DFT results

HSE06 gives Ba2GeO2Te2 (P21/m) a calculated least direct gap of 1.69 eV, a calculated band gap with spin-orbit coupling of 1.51 eV and a calculated least direct gap with spin-orbit coupling of 1.60 eV.
r²SCAN predicts that PtGaAl (F4̄3m, no. 216) has a formation energy of -0.81 eV/atom.
r²SCAN gives Ca₃SiP₄ (Pnma, no. 62) a calculated least direct gap of 1.53 eV.
r²SCAN predicts that La₂Mn₁₂GaGe₁₁ (Cm, no. 8) has a mean Bader basin volume (La) of 20.2 Å³, a mean Bader basin volume (Mn) of 13.0 Å³, a mean Bader basin volume (Ga) of 18.0 Å³ and a mean Bader basin volume (Ge) of 19.9 Å³.
r²SCAN predicts that La₂Mg₄NiCu (Amm2, no. 38) has a mean Bader charge (La) of 1.02 e, a mean Bader charge (Mg) of 0.91 e, a mean Bader charge (Ni) of -2.99 e and a mean Bader charge (Cu) of -2.68 e.
r²SCAN+rVV10 predicts that La₃SbP₂ (Immm, no. 71) has a mean Bader charge (La) of 1.67 e, a mean Bader charge (Sb) of -1.54 e and a mean Bader charge (P) of -1.74 e.
r²SCAN+U predicts that BaSrVF₆ (P3̄1c, no. 163) has a quadrupole coupling size (Sr) of 49.0 MHz, a highest NQR line (Sr) of 8.17 MHz, a field gradient Vzz (V) of 0.14 ×10²¹ V/m², a field gradient's asymmetry (V) of 0.00, a quadrupole coupling size (V) of 0.177 MHz and a highest NQR line (V) of 0.038 MHz.
r²SCAN gives Mg₂ScPN₄ (Pmn2₁, no. 31) an electron mass (along a) of 1.0 m_e, an electron mass (along c) of 1.6 m_e and an electron mass (along b) of 2.4 m_e.
r²SCAN+rVV10 gives K2Cd2PuTe4 (C2/m) a net magnetic moment of 0.00 μB/atom.
r²SCAN gives HoCdRhO₄ (Imma, no. 74) (remark: 4f levels left out) an energy above hull of 91 meV/atom and a density of 7.85 g/cm³.
r²SCAN predicts that Fe₄Ni₅ (Immm, no. 71) has a magnetisation of 1.75 T and a spin polarisation at Fermi level of -63 %.
r²SCAN gives Rb₂BaCdF₆ (P2₁/c, no. 14) a mean Bader basin volume (Rb) of 26.7 Å³, a mean Bader basin volume (Ba) of 24.9 Å³, a mean Bader basin volume (Cd) of 14.5 Å³ and a mean Bader basin volume (F) of 17.7 Å³.
r²SCAN+U predicts that K₂Fe(CO₃)₂ (C2/m, no. 12) has an electron mass (along b) of 2.4 m_e and an electron mass (at 10° from c) of 21 m_e.
r²SCAN gives La₆Rh₄Ag (Cmcm, no. 63) an electrons per atom (filled shells, La 5d) of 2.1, a band centre from the Fermi level (filled shells, La 5d) of -2.07 eV, an electrons per atom (filled shells, La 4f) of 0.2, a band centre from the Fermi level (filled shells, La 4f) of -2.05 eV, an electrons per atom (filled shells, Rh 4d) of 8.4 and a band centre from the Fermi level (filled shells, Rh 4d) of -2.52 eV.
r²SCAN+rVV10 predicts that Sr₂PuS₄ (Pbam, no. 55) has a volume of 26.3 Å³/atom.
r²SCAN+U predicts that Rb₂Pu(BO₃)₂ (R3̄m, no. 166) has a site moments (Pu) of 3.58 μB.
r²SCAN+rVV10 predicts that C₉H₁₀N₄O₂S (P1̄, no. 2) has a mean Bader charge (C) of 0.64 e, a mean Bader charge (H) of 0.17 e, a mean Bader charge (O) of -1.22 e, a mean Bader charge (N) of -1.31 e and a mean Bader charge (S) of 0.18 e.
r²SCAN gives Ti3BBi (P63/mmc) an electrons per atom (filled shells, Bi 6p) of 3.8 and a band centre from the Fermi level (filled shells, Bi 6p) of -3.99 eV.
r²SCAN gives Ca₃Ga₂Si₃O₁₂ (Ia3̄d, no. 230) a distance to the next valence band of 0.00 eV.
r²SCAN+rVV10 gives C₁₅H₁₀BF₂NO (P1̄, no. 2) a nearest neighbours (C–H) of 1.08 Å, a nearest neighbours (C–O) of 1.33 Å, a nearest neighbours (C–N) of 1.35 Å, a nearest neighbours (C–C) of 1.36 Å and a nearest neighbours (B–F) of 1.39 Å.
r²SCAN gives Co₂MnGa (P4/mmm, no. 123) an electrons per atom (filled shells, Ga 4p) of 2.6 and a band centre from the Fermi level (filled shells, Ga 4p) of -3.90 eV.
r²SCAN gives Hf₃Al₃N (Fd3̄m, no. 227) a mean Bader basin volume (Hf) of 15.2 Å³, a mean Bader basin volume (Al) of 18.0 Å³ and a mean Bader basin volume (N) of 11.7 Å³.
r²SCAN gives La₂InRhO₆ (P2₁/c, no. 14) a mean electron effective mass of 1.40 m_e.
r²SCAN gives Mg₂GaAl₂ (Cmmm, no. 65) a nearest neighbours (Al–Al) of 2.66 Å, a nearest neighbours (Ga–Al) of 2.75 Å and a nearest neighbours (Mg–Al) of 2.96 Å.